DFT results

Calculations on the O atom (of those within 4 Å) whose 1s level changes most at an O vacancy (charge +2) in amorphous oxide of In and Ga in the atomic ratio 1:2 with r2SCAN with half a core hole (remark: such values missed their lab check; a learned potential made the glass; some sites include a lasting rearrangement of the glass) yield an O K-edge absorption centroid shift relative to the same atom without the defect, averaged over 37 sites of -0.15 eV, a change in centroid energy of an atom's O K-edge absorption on introducing the defect, lowest of 37 sites of -1.04 eV, a maximum signed shift among 37 sites of the O K-edge NEXAFS centroid from that of the same atom in the defect-free cell of 0.60 eV, a 1σ dispersion of the change in X-ray absorption centroid position at the oxygen K edge over 37 sites of 0.34 eV, a ΔE_centroid(O K-edge), defect minus pristine at the same atom, mean of 8 sites bonded to 3 Ga of 0.04 eV and a first-moment (centroid) shift ΔE of the O K-edge absorption versus the same atom in the defect-free host, mean for the 5 sites coordinated to 2 In and 1 Ga of 0.00 eV.